- rhombohedral ordered InSe0.5S0.5 (R3m, no. 160), nanosheet, 2 layers: r²SCAN+D3(BJ) conduction band minimum below the vacuum level 4.47 eV
- Ga2Al2P3Cl3, film with its surfaces parallel to the (100) planes, about 10 Å thick (on the ordered crystal's own axes), with Sb for the outermost P: GGA-PBE conduction band minimum below the vacuum level 3.70 eV
- SiS2 (Pa-3), (001) surface, 5.7 Å film: revPBE (remark: doubtful: the cells may differ in a second way, such as a distortion that only some of them made, so their differences needn't come from the stated change) conduction band minimum below the vacuum level 4.59 eV
- orthorhombic SrCl2 (strontium chloride) (Pnnm, no. 58), (100)-oriented surface, 6.6 Å film: r²SCAN+D3(BJ)-ATM conduction band minimum below the vacuum level 1.91 eV
- wurtzite boron nitride, (10-10)-oriented surface, 11.0 Å film: GGA-PBE conduction band minimum below the vacuum level 2.59 eV; vs measured: BN (cubic, F-43m): electron affinity -0.3 eV
- InAs, (110) film, about 9 Å thick, with N for the outermost As: WC conduction band minimum below the vacuum level 4.58 eV
- MoTe2 (molybdenum ditelluride), nanosheet: LDA conduction band minimum below the vacuum level 4.07 eV
- 1T-Sc2CCl2, nanosheet, 1 layer: LDA conduction band minimum below the vacuum level 5.33 eV
- CdZn2S2Se (Imm2), (100) surface, 3.9 Å film: HSE06@PBE conduction band minimum below the vacuum level 3.16 eV
- orthorhombic CsCNS (Pnma, no. 62), (100)-oriented surface, 15.9 Å film: r²SCAN conduction band minimum below the vacuum level 0.91 eV
- Li2ClF (P4/mmm), (110) surface, 9.5 Å film: r²SCAN+D3(BJ) (remark: doubtful: the cells may differ in a second way, such as a distortion that only some of them made, so their differences needn't come from the stated change) conduction band minimum below the vacuum level 0.90 eV
- orthorhombic ordered AlP0.8As0.2 (Imm2, no. 44), (100)-oriented surface, 5.8 Å film: PBE+D3(BJ) conduction band minimum below the vacuum level 5.07 eV
- hexagonal BAs (boron arsenide) (P-6m2, no. 187), nanosheet, 1 layer: rev-vdW-DF2 conduction band minimum below the vacuum level 4.24 eV
- SiO2, (010) film, about 9 Å thick, with S for the outermost O: LDA conduction band minimum below the vacuum level 5.35 eV
- hexagonal ZrSSe (P6_3mc, no. 186), nanosheet, 2 layers: r²SCAN (remark: doubtful) conduction band minimum below the vacuum level 5.66 eV
- orthorhombic CaCdF4 (Pmmn, no. 59), (100)-oriented surface, 3.9 Å film: GGA-PBE conduction band minimum below the vacuum level 3.40 eV
- monoclinic ordered W0.5Mo0.5O2 (Cm, no. 8), nanosheet, 2 layers: r²SCAN+rVV10 conduction band minimum below the vacuum level 5.65 eV
- AgP2 (P21/c), (001) surface, 14.5 Å film: HSE06@PBE conduction band minimum below the vacuum level 4.86 eV
- tetragonal AgO4I (I-42m, no. 121), (110)-oriented surface, 14.7 Å film: r²SCAN conduction band minimum below the vacuum level 6.43 eV
- rock-salt strontium sulphide, (001)-oriented surface, 14.9 Å film: r²SCAN conduction band minimum below the vacuum level 1.91 eV
- CdMgSTe (P3m1), (11-20) surface, 8.6 Å film: GGA-PBEsol conduction band minimum below the vacuum level 3.96 eV
- tetragonal Cu2CdTiS4 (I-42m, no. 121), (100)-oriented surface, 8.2 Å film: GGA-PBE conduction band minimum below the vacuum level 5.51 eV
- Cd2SeTe (P3m1), (11-20) surface, 6.7 Å film: GGA-PBE conduction band minimum below the vacuum level 3.82 eV
- chalcopyrite silver indium diselenide, (110)-oriented surface, 12.9 Å film: r²SCAN conduction band minimum below the vacuum level 4.66 eV